* ordered In0.5Ga0.5Sb (space group I-42d), gap: own, wavelength: 365, period: 100, width: 30, height: 150: r2SCAN+rVV10, with independent particles refractive index n of the film at 365 nm 4.04, imaginary refractive index k of the film at 365 nm 2.34